Q: What does optB88-vdW//rev-vdW-DF2 give for the reaction Ir(chd)* → Ir(cyclo[CH2CHCHCHCHCH])* + H* on Ir(111) (chd: 1,3-cyclohexadiene) (remark: this method puts whole depositions too far uphill)?
A: The reaction energy (each species adsorbed separately) is -0.04 eV.